Calculations on HfCl4 adsorbed on a full inhibitor layer of benzotriazole (bound by benzotriazole + NH2* → C6H4N3* + NH3; 3.4 per nm²) on amorphous Si3N4 with 4.3 NH2 and 4.3 NH per nm² (1.16 nm² cell) with r2SCAN+rVV10 (remark: one patch of a glass that a learned potential made; the slab has a lower form) yield a shortest distance from the molecule's Hf to an inhibitor's C of 2.93 Å, a height of the precursor's Hf above the undisturbed layer's top heavy atom of 0.5 Å and a net Bader charge of the adsorbed molecule of -0.06 e.
With r2SCAN+rVV10, we obtain for HfCl4 adsorbed on a full inhibitor layer of pyridine (bound by pyridine → C5H4N* + ½ H2; 4.7 per nm²), less one molecule per cell, on bare Cu(111) (1.48 nm² cell) (remark: it binds more strongly between the inhibitors) a shortest distance from the molecule's Hf to an inhibitor's C of 2.66 Å, a height of the precursor's Hf above the undisturbed layer's top heavy atom of 1.2 Å and a net Bader charge of the adsorbed molecule of -0.14 e.
With r2SCAN+rVV10, we obtain for HfI4 adsorbed on a full inhibitor layer of pyridine (bound by pyridine → C5H4N* + ½ H2; 4.7 per nm²), less one molecule per cell, on clean tungsten (110) surface (1.48 nm² supercell) (remark: it binds more strongly between the inhibitors) a shortest distance from the molecule's Hf to an inhibitor's C of 2.54 Å, a height of the precursor's Hf above the undisturbed layer's top heavy atom of 1.3 Å and a net Bader charge of the adsorbed molecule of -0.13 e.
With r2SCAN+rVV10, we obtain for HfCl4 adsorbed on a full inhibitor layer of pyridine (bound by pyridine → C5H4N* + ½ H2; 4.6 per nm²), less one molecule per cell, on clean molybdenum (110) surface (1.54 nm² supercell) (remark: the inhibitors move aside, over an unknown barrier) a shortest distance from the molecule's Hf to an inhibitor's C of 2.36 Å, a shortest distance from the molecule's Cl to the surface's Mo of 2.47 Å, a height of the precursor's Hf above the undisturbed layer's top heavy atom of -0.2 Å and a net Bader charge of the adsorbed molecule of -0.49 e.